Relaxed structures from a DFT study of randomly placed Ag atoms on Al sites in Al (Fm-3m); 2.9 per 100 lattice sites

They can include metastable forms, forms that only their symmetry keeps from distorting, and reference structures, such as a clean host or a free molecule. Many lattices were held, and may come from another functional. Learned potentials proposed many of the starting structures, and made any amorphous part.

A periodic cell (6 Ag and 202 Al atoms), relaxed in PBEsol with the lattice free:
208
Lattice="4.0287 -10.0483 10.0799 4.0084 -8.0096 -12.0586 14.0503 6.0125 0.0035" pbc="T T T"
Al 6.031 -8.017 -10.049
Al 8.023 -5.988 -10.035
Al 12.031 -6.011 -10.04
Al 10.033 -4.003 -10.049
Al 14.045 -3.999 -10.044
Al 18.062 -4.003 -10.037
Al 16.056 -1.993 -10.036
Al 6.018 -10.026 -8.033
Al 10.037 -10.027 -8.025
Al 4.015 -8.02 -8.033
Al 8.03 -8.019 -8.022
Al 12.043 -8.021 -8.028
Al 6.029 -6.016 -8.041
Al 10.031 -6.016 -8.041
Al 14.048 -6.014 -8.025
Al 18.073 -6.019 -8.025
Al 8.027 -3.997 -8.028
Al 12.047 -4.005 -8.034
Al 16.058 -4.011 -8.026
Al 14.051 -2.004 -8.028
Al 16.052 0.005 -8.035
Al 6.032 -12.038 -6.017
Al 10.035 -12.035 -6.016
Al 8.03 -10.031 -6.012
Al 12.048 -10.033 -6.011
Al 6.023 -8.022 -6.025
Al 10.035 -8.026 -6.023
Al 14.053 -8.025 -6.016
Al 18.066 -8.03 -6.011
Al 4.018 -6.016 -6.031
Al 8.029 -6.008 -6.021
Al 12.041 -6.015 -6.016
Al 16.057 -6.02 -6.01
Al 6.012 -4.006 -6.021
Al 10.036 -4.007 -6.024
Al 14.052 -4.008 -6.021
Al 18.059 -4.015 -6.016
Al 8.033 -2.004 -6.031
Al 12.045 -2.001 -6.022
Al 16.058 -2.007 -6.021
Al 14.04 0.002 -6.029
Al 10.045 -14.044 -3.992
Al 8.032 -12.04 -4.004
Al 12.045 -12.041 -3.997
Al 16.066 -12.032 -3.994
Al 6.031 -10.031 -4.004
Al 10.038 -10.035 -4.002
Al 14.054 -10.038 -3.997
Al 18.066 -10.036 -3.994
Al 4.021 -8.025 -4.012
Al 8.032 -8.023 -4.012
Al 12.044 -8.025 -3.999
Al 16.061 -8.03 -4
Al 20.076 -8.031 -3.999
Al 6.03 -6.011 -4.011
Al 10.036 -6.018 -4.01
Al 14.05 -6.018 -4.006
Al 18.067 -6.025 -3.999
Al 4.015 -4.018 -4.023
Al 8.023 -4.007 -4.012
Al 12.039 -4.014 -4.009
Al 16.062 -4.018 -4.008
Al 6.028 -1.998 -4.016
Al 10.033 -2.002 -4.015
Al 14.041 -2.015 -4.014
Al 8.028 -0.001 -4.023
Al 12.026 -0.003 -4.013
Ag 16.049 -0.003 -4.015
Al 14.045 2.011 -4.014
Al 10.041 -16.048 -1.979
Al 8.03 -14.04 -1.982
Al 12.056 -14.038 -1.979
Al 16.078 -14.037 -1.974
Al 6.027 -12.036 -1.987
Al 10.04 -12.04 -1.984
Al 14.06 -12.045 -1.986
Al 18.075 -12.048 -1.975
Al 8.034 -10.037 -1.988
Al 12.047 -10.035 -1.983
Al 16.064 -10.039 -1.985
Al 20.083 -10.036 -1.974
Al 6.028 -8.023 -1.997
Al 10.043 -8.028 -1.993
Al 14.053 -8.03 -1.988
Al 18.069 -8.033 -1.984
Al 4.02 -6.034 -2.008
Al 8.032 -6.021 -2
Al 12.045 -6.022 -1.99
Al 16.063 -6.022 -1.993
Al 2.006 -4.012 -2
Al 6.018 -4.013 -1.999
Al 10.032 -4.016 -2.002
Al 14.056 -4.016 -1.997
Al 18.068 -4.016 -1.995
Ag 4.006 -2.033 -2.025
Al 8.034 -2.008 -2.003
Al 12.045 -2.015 -2.004
Al 16.062 -2.017 -1.995
Al 6.01 -0.005 -2.004
Al 10.042 -0.003 -2
Al 14.036 -0.007 -1.995
Al 12.049 2 -2.01
Al 14.043 4.007 -2.002
Al 8.045 -16.058 0.035
Al 10.045 -14.047 0.033
Al 8.034 -12.04 0.028
Al 12.053 -12.044 0.032
Al 16.065 -12.037 0.035
Al 6.031 -10.03 0.02
Al 10.043 -10.033 0.026
Al 14.053 -10.036 0.028
Al 18.072 -10.04 0.035
Al 4.019 -8.023 0.006
Al 8.038 -8.032 0.02
Al 12.048 -8.028 0.023
Al 16.064 -8.028 0.026
Al 20.078 -8.033 0.039
Al 6.026 -6.016 0.015
Al 10.043 -6.025 0.022
Al 14.053 -6.022 0.02
Al 18.07 -6.029 0.024
Al 4.014 -4.036 0.003
Al 8.018 -4.01 0.011
Al 12.047 -4.016 0.018
Al 16.062 -4.02 0.018
Al 2.012 -2.002 0.01
Al 6.01 -2.001 0.004
Al 10.036 -2.006 0.013
Al 14.049 -2.014 0.015
Al 0.003 -0.006 0.008
Al 8.033 -0.009 0.013
Al 12.033 -0.009 0.01
Al 16.057 -0.001 0.016
Ag 4.023 0.062 0.001
Al 6.029 2.011 0.003
Al 10.042 2.005 0.007
Al 14.059 2.001 0.006
Al 12.042 4.006 0.004
Al 8.033 -14.056 2.047
Al 6.03 -12.042 2.035
Al 10.042 -12.045 2.042
Al 14.06 -12.045 2.044
Al 8.038 -10.038 2.035
Al 12.054 -10.036 2.039
Al 16.062 -10.042 2.039
Al 6.031 -8.033 2.028
Al 10.044 -8.028 2.036
Al 14.059 -8.028 2.036
Al 18.07 -8.04 2.041
Al 4.014 -6.04 2.024
Al 8.04 -6.027 2.031
Al 12.052 -6.022 2.033
Al 16.066 -6.026 2.032
Al 2.015 -4.018 2.01
Al 6.025 -4.019 2.019
Al 10.04 -4.025 2.032
Al 14.054 -4.019 2.031
Al 18.073 -4.019 2.032
Ag 4.017 -2.034 2.032
Al 8.029 -2.018 2.028
Al 12.045 -2.022 2.031
Al 16.066 -2.019 2.026
Al 6.02 -0.011 2.009
Al 10.034 -0.008 2.023
Al 14.05 -0.02 2.024
Ag 12.043 1.995 2.027
Al 8.036 -12.052 4.046
Al 6.032 -10.043 4.047
Al 4.021 -8.034 4.041
Al 8.039 -8.032 4.039
Al 12.055 -8.033 4.04
Al 16.074 -8.039 4.049
Al 6.027 -6.023 4.036
Al 10.049 -6.028 4.048
Al 14.058 -6.023 4.044
Al 18.069 -6.035 4.045
Al 4.016 -4.033 4.039
Al 8.032 -4.025 4.037
Al 12.055 -4.017 4.038
Al 16.066 -4.021 4.042
Al 10.042 -2.015 4.039
Al 14.054 -2.021 4.042
Al 12.046 -0.02 4.041
Al 16.059 -0.014 4.036
Al 10.047 -10.039 4.055
Al 14.061 -10.041 4.058
Al 20.079 -8.036 4.055
Al 8.045 -10.041 6.05
Al 8.046 -6.026 6.048
Al 6.03 -12.042 6.059
Al 6.041 -8.045 6.061
Al 10.04 -8.041 6.06
Al 14.069 -8.036 6.061
Al 4.022 -6.041 6.055
Al 12.053 -6.025 6.054
Al 16.064 -6.033 6.061
Al 10.048 -4.032 6.053
Al 14.058 -4.029 6.054
Al 18.081 -4.031 6.06
Al 12.051 -2.027 6.056
Al 16.067 -2.019 6.05
Al 6.043 -10.052 8.077
Al 4.033 -8.043 8.07
Al 8.038 -8.022 8.057
Ag 12.053 -8.043 8.068
Al 10.046 -6.031 8.065
Al 14.072 -6.03 8.076
Al 16.078 -4.022 8.069

A periodic cell (6 Ag and 202 Al atoms), relaxed in PBEsol with the lattice free:
208
Lattice="4.0272 -8.0211 -12.0122 -12.0463 4.0202 -8.0028 8.0392 12.0482 -4.0202" pbc="T T T"
Al -1.986 4.032 -22.028
Al 0.018 6.034 -22.029
Al -6.013 -1.99 -20.015
Al -4 0.012 -20.016
Al -1.991 2.019 -20.02
Al -4.001 4.029 -20.021
Al 0.017 4.022 -20.032
Al -1.994 6.036 -20.026
Al 2.02 6.038 -20.021
Al 0.011 8.048 -20.027
Al -6.013 -4.004 -18.011
Al -8.024 -1.998 -18.011
Al -4.006 -2.002 -18.013
Al -6.014 0.013 -18.015
Al -2 0.009 -18.012
Al 2.025 0.008 -18.013
Al -4.004 2.021 -18.019
Al 0.015 2.019 -18.029
Al 4.035 2.014 -18.033
Al -1.992 4.028 -18.025
Al 2.028 4.026 -18.03
Al 6.042 4.025 -18.031
Al -4.007 6.034 -18.023
Al 0.014 6.037 -18.025
Al 4.037 6.037 -18.03
Al -2.001 8.043 -18.03
Al 2.025 8.046 -18.039
Al 0.017 10.051 -18.024
Al -4.001 -4.011 -16.018
Al 0.017 -4.004 -16.017
Al -6.015 -1.994 -16.008
Al -1.995 -1.991 -16.008
Al 2.025 -2.001 -16.018
Al -8.032 0.011 -16.018
Al -4.006 0.014 -16.023
Al 0.02 0.017 -16.023
Al 4.034 0.009 -16.022
Al -6.015 2.019 -16.019
Al -1.995 2.021 -16.019
Al 2.028 2.022 -16.027
Al 6.041 2.016 -16.027
Al -4.011 4.031 -16.027
Al 0.018 4.03 -16.025
Al 4.035 4.028 -16.03
Al 8.048 4.025 -16.028
Al -1.993 6.03 -16.028
Al 2.024 6.034 -16.032
Al 6.04 6.034 -16.029
Al -4.004 8.043 -16.02
Al 0.005 8.038 -16.029
Al 4.038 8.034 -16.038
Al 2.025 10.046 -16.044
Al -1.991 10.051 -16.035
Al 0.011 -6.016 -14.011
Al -1.99 -4 -14.018
Al 2.022 -4.005 -14.017
Al -4.005 -2 -14.016
Al 0.013 -1.994 -14.015
Al 4.029 -1.992 -14.013
Al -6.019 0.016 -14.023
Al -1.993 0.013 -14.019
Al 2.019 0.013 -14.018
Al 6.041 0.009 -14.018
Al -8.019 2.015 -14.014
Al -4.005 2.024 -14.021
Al 0.012 2.022 -14.022
Al 4.029 2.018 -14.024
Al 8.047 2.017 -14.021
Al -6.017 4.023 -14.016
Al -1.999 4.02 -14.026
Al 2.022 4.021 -14.025
Al 6.043 4.02 -14.025
Al 10.055 4.025 -14.026
Al -4.002 6.036 -14.018
Al 0.009 6.036 -14.02
Al 4.033 6.029 -14.028
Al 8.044 6.031 -14.023
Al -6.012 8.041 -14.021
Al -2.003 8.037 -14.035
Ag 2.018 8.047 -14.032
Al 6.039 8.04 -14.03
Al -4.006 10.049 -14.027
Al 0.016 10.056 -14.03
Al -1.994 12.073 -14.036
Al 2.017 -6.015 -12.012
Al 0.011 -4.011 -12.013
Al 4.026 -4.006 -12.015
Al -2.001 -2.002 -12.012
Al 2.013 -2 -12.012
Al 6.038 -2.001 -12.016
Al -8.029 0.007 -12.003
Ag -4.009 0.012 -12.016
Al 0.014 0.012 -12.015
Al 4.023 0.008 -12.019
Al -10.037 2.028 -12.021
Al -6.019 2.019 -12.022
Al -1.991 2.027 -12.02
Al 2.017 2.018 -12.018
Al 6.035 2.013 -12.02
Al -8.029 4.028 -12.007
Al -4.01 4.036 -12.013
Al 0.017 4.038 -12.018
Al 4.029 4.026 -12.024
Al 8.043 4.024 -12.02
Al -6.017 6.033 -12.017
Al -1.996 6.022 -12.021
Al 2.021 6.028 -12.02
Al 6.033 6.034 -12.022
Al 10.048 6.034 -12.025
Al -4.001 8.038 -12.016
Al 0.002 8.044 -12.019
Al 4.026 8.036 -12.02
Al 8.04 8.042 -12.025
Al -6.016 10.044 -12.015
Al 2.021 10.043 -12.027
Ag -2.004 10.065 -12.047
Al -4.008 12.056 -12.019
Al 0.008 12.05 -12.02
Al -2.003 14.07 -12.021
Al 2.013 -4.009 -10.011
Al -4.008 -1.996 -10.008
Al -0.001 -2.004 -10.017
Al 4.02 -2.001 -10.016
Al -6.022 0.01 -10.011
Al -1.999 0.014 -10.006
Al 2.009 0.009 -10.01
Al 6.029 0.003 -10.02
Al -8.026 2.012 -10.01
Al -4.01 2.021 -10.018
Al 0.002 2.017 -10.021
Al 4.028 2.011 -10.022
Al -10.033 4.021 -10.007
Al -6.022 4.019 -10.013
Al -2.003 4.013 -10.008
Al 2.023 4.012 -10.006
Al 6.034 4.022 -10.02
Al -8.022 6.025 -10
Al -4.014 6.021 -10.011
Al 0.015 6.031 -10.023
Al 4.024 6.028 -10.021
Al 8.042 6.033 -10.02
Al -6.019 8.036 -10.013
Ag -2.01 8.012 -9.989
Al 2.018 8.037 -10.014
Al 6.034 8.043 -10.019
Al -8.02 10.044 -10.008
Al -4.003 10.041 -10.017
Al 0.003 10.044 -10.024
Al 4.015 10.046 -10.029
Al -1.996 12.06 -10.018
Al 2.017 12.054 -10.017
Al 0.005 14.057 -10.016
Al -2.006 -2 -8.01
Al 2.009 -1.998 -8.011
Al -4.008 0.005 -8.004
Al 0.006 0.005 -8.008
Al 4.018 0.004 -8.014
Ag -6.018 2.015 -8.007
Al -2.002 2.015 -8.011
Al 2.018 2.013 -8.014
Al 6.031 2.013 -8.017
Al -8.032 4.018 -8.001
Al -4.005 4.029 -8.003
Al 0.006 4.025 -8.012
Al 4.025 4.017 -8.011
Al -6.019 6.034 -8.008
Al -1.995 6.017 -7.998
Al 2.016 6.023 -8.015
Al 6.029 6.03 -8.026
Al -4.016 8.032 -8.008
Al 0.011 8.031 -8.014
Al 4.023 8.035 -8.02
Al 8.04 8.038 -8.021
Al -2.001 10.04 -8.007
Al 2.015 10.036 -8.014
Al 6.032 10.047 -8.022
Al 0.008 12.046 -8.026
Al 4.031 12.05 -8.024
Al 2.021 14.054 -8.015
Al 2.014 -4.007 -6.006
Al 0.002 -2.006 -6.005
Al -2.011 0.002 -6.007
Al 2.015 0.004 -6.012
Al -4.015 2.012 -6.001
Ag 0.003 2.012 -6.005
Al 4.026 2.01 -6.014
Al -6.018 4.021 -6.002
Al -2.005 4.015 -5.998
Al 2.019 4.023 -6.008
Al -4.017 6.026 -6.008
Al 0.012 6.032 -6.01
Al 4.031 6.029 -6.014
Al 2.023 8.027 -6.007
Al 6.036 8.033 -6.015
Al 4.024 10.041 -6.02
Al 8.041 10.037 -6.017
Al 6.034 12.049 -6.022
Al 0.003 0.003 -4.001
Al -2.003 2.01 -3.996
Al 2.018 2.012 -4.002
Al 0.009 4.022 -4
Al 4.025 4.016 -4.01
Al 2.019 6.021 -4.005
Al 4.024 8.034 -4.011
Al 6.024 10.045 -4.016
Al 8.039 12.046 -4.02
Al 0.002 2.008 -1.996
Al 2.014 4.017 -2.008

A periodic cell (6 Ag and 202 Al atoms), relaxed in PBEsol with the lattice free:
208
Lattice="0.0044 8.0397 12.0318 -0.0116 -12.0564 8.019 16.0728 0.0134 -0.003" pbc="T T T"
Al 0.005 -0.006 0.005
Al 8.036 0.007 -0.002
Al 12.051 0.008 0.002
Ag 4.036 -2.008 1.983
Al 8.04 -2.005 2.001
Al 12.049 -2.002 1.998
Al 16.062 -1.997 1.99
Al 2.008 -0.006 2.008
Al 6.031 0.007 2.003
Al 10.046 0.008 2.006
Al 14.066 0.011 2
Al 2.006 -6.03 4.01
Al 6.025 -6.016 4.008
Al 10.04 -6.023 4.009
Al 14.048 -6.019 4.014
Al -0.004 -4.038 4.01
Al 4.011 -4.013 4.01
Al 8.03 -4.012 4.009
Al 12.046 -4.015 4.006
Ag 1.971 -2.006 4.033
Al 6.035 -2.006 4.012
Al 10.034 -2.001 4.011
Ag 14.06 -1.998 4.01
Al 4.012 0.002 4.008
Al 8.035 0.006 4.01
Al 12.051 0.015 4.01
Al 16.07 0.033 4.008
Al 2.015 2.015 4.009
Al 6.031 2.005 4.009
Al 10.043 2.021 4.014
Al 14.054 2.031 4.012
Al 2.004 -8.028 6.027
Al 6.024 -8.03 6.014
Al 10.033 -8.027 6.018
Al 14.053 -8.026 6.018
Al -0.007 -6.026 6.013
Al 4.015 -6.023 6.021
Al 8.03 -6.018 6.019
Al 12.044 -6.016 6.015
Al 2.003 -4.022 6.019
Al 6.019 -4.009 6.012
Al 10.043 -4.012 6.013
Al 14.061 -4.004 6.021
Al 4.015 -2.005 6.026
Al 8.037 -2 6.02
Al 12.049 -1.995 6.019
Al 16.062 -1.993 6.035
Al 2.005 0.01 6.018
Al 6.025 0.001 6.01
Al 10.048 0.011 6.014
Al 14.062 0.017 6.018
Al 0.001 2.011 6.016
Al 4.017 2.015 6.017
Al 8.039 2.014 6.019
Al 12.054 2.018 6.02
Al 2.012 4.021 6.022
Al 6.029 4.022 6.017
Al 10.047 4.03 6.017
Al 14.068 4.034 6.017
Al 2.001 -10.056 8.019
Al 6.023 -10.043 8.022
Al 10.036 -10.039 8.017
Al 14.048 -10.032 8.015
Al -0.01 -8.04 8.017
Al 4.017 -8.037 8.019
Al 8.031 -8.031 8.018
Al 12.038 -8.028 8.016
Al 2.003 -6.028 8.024
Al 6.027 -6.026 8.016
Al 10.036 -6.021 8.021
Al 14.05 -6.023 8.014
Al -0.003 -4.02 8.021
Al 4.016 -4.018 8.022
Al 8.032 -4.016 8.021
Al 12.042 -4.009 8.017
Al 2.009 -2.005 8.031
Al 6.029 -2.004 8.022
Al 10.038 -2 8.021
Al 14.051 -1.997 8.037
Al 4.021 0.005 8.014
Al 8.036 0.011 8.017
Al 12.051 0.013 8.017
Al 16.066 0.016 8.016
Al 2.007 2.017 8.029
Al 6.034 2.015 8.017
Al 10.046 2.019 8.018
Al 14.061 2.029 8.022
Al 0.001 4.029 8.022
Al 4.024 4.028 8.022
Al 8.043 4.025 8.02
Al 12.051 4.033 8.022
Al -0.012 -10.049 10.024
Al 4.009 -10.039 10.022
Al 8.032 -10.038 10.019
Al 12.042 -10.039 10.019
Al 2.003 -8.048 10.015
Al 6.02 -8.036 10.026
Al 10.035 -8.031 10.024
Al 14.054 -8.026 10.021
Al 4.021 -6.03 10.021
Al 8.029 -6.026 10.026
Al 12.044 -6.023 10.023
Al 16.059 -6.021 10.02
Al 2.005 -4.015 10.025
Al 6.021 -4.019 10.025
Al 10.039 -4.014 10.028
Al 14.059 -4.018 10.02
Al -0.005 -2.011 10.027
Al 4.019 -2.01 10.024
Al 8.034 -2.006 10.022
Al 12.046 -1.998 10.025
Al 2.012 0.001 10.02
Al 6.032 0.005 10.019
Al 10.038 0.009 10.017
Al 14.057 0.016 10.013
Al 4.029 2.011 10.019
Al 8.037 2.019 10.024
Al 12.048 2.021 10.027
Al 16.069 2.027 10.027
Al 2.015 4.025 10.028
Al 6.035 4.023 10.027
Al 10.047 4.027 10.024
Al 14.06 4.033 10.023
Al 0.003 6.033 10.025
Al 4.026 6.037 10.013
Al 8.049 6.038 10.018
Al 12.05 6.041 10.027
Al 4.015 -8.045 12.029
Al 8.026 -8.033 12.031
Al 12.044 -8.028 12.029
Al 16.059 -8.032 12.027
Ag 2.001 -6.034 12.023
Al 6.025 -6.023 12.031
Al 10.035 -6.018 12.029
Al 14.05 -6.015 12.028
Al 4.017 -4.01 12.031
Al 8.029 -4.014 12.03
Al 12.051 -4.008 12.029
Al 16.063 -3.997 12.028
Al 2.004 -2.002 12.021
Al 6.03 -2 12.026
Al 10.042 -2.002 12.029
Al 14.054 -1.998 12.015
Al 0.002 -0.003 12.023
Al 4.016 0.002 12.026
Al 8.038 0.009 12.023
Al 12.044 0.013 12.021
Al 2.008 2.018 12.025
Al 6.03 2.017 12.03
Al 10.048 2.02 12.026
Al 14.061 2.023 12.022
Al 0.003 4.022 12.038
Al 4.027 4.017 12.022
Al 8.036 4.024 12.027
Al 12.053 4.028 12.033
Al 2.016 6.028 12.016
Al 6.045 6.033 12.015
Al 10.041 6.038 12.026
Al 14.061 6.039 12.016
Al 4.015 -6.021 14.041
Al 8.028 -6.018 14.033
Al 12.048 -6.012 14.031
Al 16.063 -6.007 14.036
Al 2.009 -4.021 14.033
Al 6.017 -4.011 14.035
Al 10.035 -4.012 14.033
Al 14.064 -4.01 14.03
Al -0.004 -2.013 14.028
Al 4.016 -2.005 14.028
Al 8.033 -2.002 14.033
Al 12.047 -2.004 14.034
Al 2.011 0.009 14.027
Al 6.024 0.01 14.034
Al 10.037 0.009 14.032
Ag 14.06 0.014 14.031
Al 0.002 2.017 14.039
Al 4.015 2.009 14.033
Al 8.043 2.015 14.028
Al 12.047 2.031 14.032
Al 2.012 4.029 14.038
Al 6.036 4.022 14.032
Al 10.043 4.034 14.033
Al 14.065 4.037 14.031
Al 2.003 -6.028 16.049
Al 6.03 -6.024 16.043
Al 10.037 -6.015 16.038
Al 14.048 -6.012 16.043
Al 4.018 -4.017 16.038
Al 8.03 -4.003 16.038
Al 12.051 -3.999 16.037
Al 16.063 -4.004 16.035
Ag 1.999 -1.997 16.038
Al 6.031 -2 16.037
Al 10.043 -1.996 16.037
Al 14.053 -1.996 16.04
Al -0.004 0.011 16.047
Al 4.02 0.015 16.042
Al 8.034 0.01 16.042
Al 12.046 0.016 16.044
Al 2.005 -4.017 18.047
Al 6.022 -4.008 18.046
Al 10.04 -4 18.042
Al 14.058 -4.001 18.049
Al 4.023 -1.998 18.042
Al 8.03 -1.999 18.044
Al 12.048 -1.991 18.04
Al 16.061 -1.991 18.042
Al 4.015 -4.009 20.042
